Simulation summary

HSE06 run on Rb4CuCd3F12 (I4/mmm, #139) finished: largest magnitude of the magnetisation integrated over one Cu-centred atomic sphere = 0.84 Bohr magnetons
r²SCAN run on CaLa2IrO6 (P21/c, #14) finished: Curie point = 11 K, T_ord (mean field) = 14 K, Curie–Weiss temperature = 14 K, bandwidth of spin-wave excitations = 13 meV, quadratic spin-wave dispersion coefficient = 36 meV Å², exchange stiffness A = 0.10 pJ/m
r2SCAN+rVV10 run on Na2MgPo2 (Ibam, #72) finished: average volume of sodium atoms by Bader partitioning = 11.3 Å^3, average volume of magnesium atoms by Bader partitioning = 7.7 Å^3, average volume of polonium atoms by Bader partitioning = 66.4 Å^3
r²SCAN run on Co2Pd9Au (P4/mmm, #123) finished: magnetisation μ_0M = 0.48 T, electron spin polarisation at ε_F = -53 %